DFT results

With r2SCAN+rVV10, we obtain for zinc-blende-type GaN alloyed with Zn and W at cation fractions of 25% and 8.33%, respectively (fully relaxed, single Ga₃₂Zn₁₂W₄N₄₈ SQS) a Q_Bader(Ga), mean of 1.65 e, a Q_Bader(Zn), mean of 1.11 e, a Q_Bader(W), mean of 2.48 e and a Q_Bader(N), mean of -1.58 e.